DFT results

| crystal | space group | theory | remark | result |
|---|---|---|---|---|
| CsNaSb | I4/mmm | HSE06 | - | theoretical minimum vertical gap between the valence and conduction bands 0.58 eV; theoretical E_gap with SO coupling 0.25 eV; theoretical lowest direct energy gap with spin–orbit effects 0.36 eV |
| Rb3AmF8 | I4/mmm | HSE06 | - | theoretical minimum vertical gap between the valence and conduction bands 2.50 eV |
| Sr3TeO6 | P-1 | HSE06 | - | theoretical minimum vertical gap between the valence and conduction bands 5.12 eV; theoretical E_gap with SO coupling 5.13 eV; theoretical lowest direct energy gap with spin–orbit effects 5.13 eV |
| Ba2BiFeSe5 | Pnma | r2SCAN+rVV10 | - | theoretical minimum vertical gap between the valence and conduction bands 1.12 eV; theoretical E_gap with SO coupling 1.01 eV |
| NaTbF4 | I4_1/amd | HSE06 | 4f levels left out | theoretical minimum vertical gap between the valence and conduction bands 9.22 eV |
| K8Cr4UO18(NO3)2 | P-1 | r2SCAN | - | theoretical minimum vertical gap between the valence and conduction bands 2.59 eV; theoretical E_gap with SO coupling 2.45 eV |
| InCrSbO6 | P4_2nm | HSE06 | - | theoretical minimum vertical gap between the valence and conduction bands 2.11 eV; theoretical E_gap with SO coupling 2.11 eV |
| C16H16 | P-4n2 | HSE06 | - | theoretical minimum vertical gap between the valence and conduction bands 4.22 eV; theoretical E_gap with SO coupling 4.20 eV |